DFT results

Compound	Symmetry	System	Method	Calculated minimum direct energy gap [eV]
cubic Rb$_3$RhH$_6$	Fm$\bar{3}$m, no. 225	(110) slab, t$_{film}$ = 9.1 Å	hybrid DFT (HSE06)	3.074
monoclinic SbGaS$_2$Te	Cc, no. 9	-	DFT-LDA	1.204